Computed values

Valence-band holes in laurionite-type Pb(OH)Br was studied in r2SCAN + SOC, where its Seebeck coefficient at 300 K (doping 1e+18 per cm³) equals 640 μV/K, its Seebeck coefficient at 300 K (doping 1e+19 per cm³) equals 442 μV/K, its Seebeck coefficient at 300 K (doping 1e+20 per cm³) equals 248 μV/K and its Seebeck coefficient at 300 K (doping 1e+21 per cm³) equals 81 μV/K.
Within r2SCAN + SOC, electrons as charge carriers in La$_{3}$WO$_{6}$(BO$_{3}$) [P6$_{3}$] (remark: The electrons are so heavy that they may hop rather than move in bands, which the calculation assumes) is found to have a Seebeck coefficient at 300 K (doping 1e+18 per cm³) of -679 μV/K, a Seebeck coefficient at 300 K (doping 1e+19 per cm³) of -480 μV/K, a Seebeck coefficient at 300 K (doping 1e+20 per cm³) of -283 μV/K and a Seebeck coefficient at 300 K (doping 1e+21 per cm³) of -95 μV/K.
Within HSE06 + SOC, electrons as charge carriers in K$_{2}$PdP$_{2}$ [Cmcm] is found to have a Seebeck coefficient at 300 K (doping 1e+18 per cm³) of -705 μV/K, a Seebeck coefficient at 300 K (doping 1e+19 per cm³) of -507 μV/K, a Seebeck coefficient at 300 K (doping 1e+20 per cm³) of -311 μV/K and a Seebeck coefficient at 300 K (doping 1e+21 per cm³) of -132 μV/K.
Within r2SCAN + SOC, electrons as charge carriers in Sr$_{3}$Sn$_{2}$O$_{7}$ [I4/mmm] is found to have a Seebeck coefficient at 300 K (doping 1e+18 per cm³) of -360 μV/K, a Seebeck coefficient at 300 K (doping 1e+19 per cm³) of -174 μV/K and a Seebeck coefficient at 300 K (doping 1e+20 per cm³) of -51 μV/K.